| formula | space group | method | bulk modulus B [GPa] |
|---|---|---|---|
| α-ThSi2-type LaSi2 | I41/amd | r2SCAN meta-GGA | 82 |
| Fe2NiPtN | P4/mmm, tetragonal | r2SCAN meta-GGA | 219 |
| PrPdHg | P-62m, hexagonal | r2SCAN meta-GGA | 87 |
| Mn3PtS8 | R-3m, rhombohedral | r²SCAN+rVV10 | 39 |
| CaCu4Al | Cmmm | r2SCAN meta-GGA | 98 |
| AgZnPS4 | I-4, tetragonal | r2SCAN meta-GGA | 41 |
| CsSbO2 | C2/c | r2SCAN meta-GGA | 24 |
| KLiSe | P4/nmm, tetragonal | r2SCAN meta-GGA | 26 |
| BaGeB2S6 | P1, triclinic | r2SCAN meta-GGA | 48 |
| SrLaGa2 | P2_1/m, monoclinic | r2SCAN meta-GGA | 40 |
| CeDyS3 | Pnma, orthorhombic | r2SCAN meta-GGA | 78 |
| Ba3Au4Zn7 | C2/m, monoclinic | r2SCAN meta-GGA | 45 |
| Ti8NbMo2 | C2/m, monoclinic | r2SCAN meta-GGA | 124 |
| GdNi2Si2 | I4/mmm, tetragonal | r2SCAN meta-GGA | 142 |
| Sr5Pt2Au | I4/mcm | r2SCAN meta-GGA | 36 |
| Ag2CuMnO4 | P2/m, monoclinic | r²SCAN+U | 139 |